## Fe8Si(110) in I4/mmm, no. 139, 10.3 Å thick film
DFT-HSE06 results
density of electronic states g(E) within roughly 0.2 eV on either side of the Fermi level: 0.350 states/eV per atom
spin polarization around the Fermi energy: -31.37 %
largest on-site spin moment: 3.163 μB

## CrMn5 in Amm2, no. 38
MEAM (force field) results
volume: 12 Å^3/atom

## Hf2CoAl8 in P4/mmm, no. 123, neutral V_{Al} (site 3 of 3), periodic cell with 33 atoms
DFT (LDA) results
density of electronic states g(E) within roughly 0.4 eV on either side of the Fermi level: 0.375 states/eV per atom

## Ti2MoNi(110) in P4/mmm, no. 123, 6.6 Å thick film
DFT (LDA) results
density of electronic states g(E) within roughly 0.2 eV on either side of the Fermi level: 1.220 states/eV per atom

## V3Fe in Pm-3n, no. 223, Zn_{Fe}, 1 out of 8
DFT-PBEsol results
substitutional energy: 0.7 eV

## GaGe2Sb in I-42d, no. 122, neutral Li_{i}, periodic cell with 32 atoms
DFT-HSE06 results
density of electronic states g(E) within roughly 0.4 eV on either side of the Fermi level: 0.189 states/eV per atom

## In4Se3S in Imm2, no. 44, Sb_{Se} (site 1 of 3), 1 out of 12
DFT (LDA) results
remark: doubtful
net spin magnetisation per cell: 0.199 μB
largest on-site spin moment: 0.073 μB

## Ti3Ru(110) in P4/mmm, no. 123, 4.3 Å thick film
DFT-HSE06 results
density of electronic states g(E) within roughly 0.2 eV on either side of the Fermi level: 0.771 states/eV per atom

## BaAuCu in P-6m2, neutral Au vacancy, 24-atom cell
r2SCAN+SOC results
remark: doubtful
density of electronic states g(E) within roughly 0.4 eV on either side of the Fermi level: 0.435 states/eV per atom

## BaCu2Ga5(010) in Immm, no. 71, 7.1 Å thick film
PET-OMat-S (machine-learned potential) results
E_surf: 0.8 J/m²

## TiP2O6F2 in P-3m1, no. 164, two-dimensional crystal, 3 layers thick
HISS results
computed bandgap energy: 5.0 eV

## α-tungsten
DFT (LDA) results
density of electronic states g(E) within roughly 0.4 eV on either side of the Fermi level: 0.476 states/eV per atom